Calculated properties

Task: estimate the r²SCAN+rVV10 result for Ag(111) + 4.6 S/nm² (adsorbed on the bare surface) (periodic surface cell, 0.86 nm² in area) (remark: a rebuilt layer, which a real surface needn't reach; from a provisional projection).
Answer: mean ICOHP of the intact back bonds to Ag before the modification (surface Ag bonded to 1 S of the added atoms) -0.61 eV and mean ICOHP of the intact back bonds to Ag after the modification (surface Ag bonded to 1 S of the added atoms) -0.58 eV